Calculations on an inhibitor layer of butylamine (bound by BuNH2 → C4H10N* + ½ H2) on bare Ru(0001) (1.57 nm² cell, 0.6 molecules per nm²) with r²SCAN+rVV10 yield a mean surface-adsorbate C-Ru bond length of 2.30 angstrom, a mean surface-adsorbate N-Ru bond length of 2.19 angstrom, a mean q<sub>B</sub> of the largest adsorbed fragment of each molecule of -0.15 e and a change in the cell's dipole moment from the uninhibited surface (positive if its positive end points outward) of 0.78 e Å.
Calculations on the gas-phase dissociative ionization e⁻ + Nb(vinyl)F4 → NbF4 + C2H3⁺ + 2 e⁻ with r²SCAN-D4//ωB97X-D3(BJ) (remark: not checked against measurements) yield a thermochemical threshold at 0 K of 11.47 eV.